## Co1 Cu1 Ge2 La1 (I-4m2, no. 119), (100) face, t_film = 6.2 Å
PBEsol results
remark: doubtful
highest spin moment of any atom: 0.000 Bohr magnetons

## CaAl2Si2 (P-3m1), (11-20) surface, 4.1 Å film
PBEsol results
surface energy per unit area: 0.98 J/m2